{"formula": "Sr3InSn3", "sg": "C2/m", "xc": "r2SCAN", "average atomic basin volume of strontium from Bader analysis [Å3]": 22.5, "average atomic basin volume of indium from Bader analysis [Å3]": 31.6, "average atomic basin volume of tin from Bader analysis [Å3]": 44.1}
{"formula": "Y3ScSe4", "sg": "Cmmm", "xc": "r2SCAN", "average atomic basin volume of yttrium from Bader analysis [Å3]": 16.0, "average atomic basin volume of scandium from Bader analysis [Å3]": 12.3, "average atomic basin volume of selenium from Bader analysis [Å3]": 31.0}
{"formula": "ZrV3O9", "sg": "Cc", "xc": "r2SCAN+U", "average atomic basin volume of zirconium from Bader analysis [Å3]": 10.2, "average atomic basin volume of vanadium from Bader analysis [Å3]": 8.1, "average atomic basin volume of oxygen from Bader analysis [Å3]": 18.7}
{"formula": "Lu3Pd2Ga9", "sg": "Immm, orthorhombic", "xc": "r2SCAN", "average atomic basin volume of lutetium from Bader analysis [Å3]": 15.3, "average atomic basin volume of palladium from Bader analysis [Å3]": 19.4, "average atomic basin volume of gallium from Bader analysis [Å3]": 17.6}